Formula; Case; Theory; Remark; Result
N_i point defect near the interface of a-Al₂O₃ on a-InGaZn₄O₇; d = 1.7 Å into a-InGaZn₄O₇ (interface 1), coordination 1 Al + 2 O for charge +3 and 1 O + 3 Zn for charge -1; HISS; "one site in one model; not converged with the cell's size; its depth differs with its charge; the same calculation in HSE06 missed its lab check"; +3/+2 trap level above the valence band edge of amorphous InGaZn₄O₇ 1.65 eV
Cl_i point defect near the interface of a-HfO₂ on a-InGaZn₄O₇; 3.2 Å into the amorphous InGaZn4O7 from interface 2, bonded to 3 Hf + 1 In + 1 Zn at charge +3, bonded to 2 Zn at charge -1; HISS; "one site in one model; includes a wider rearrangement of the stack; involves a charge at which the stack's own anions bond to each other; not converged with the cell's size; its depth differs with its charge; the same calculation in HSE06 missed its lab check"; +2/+1 trap level above the valence band edge of amorphous InGaZn₄O₇ 1.27 eV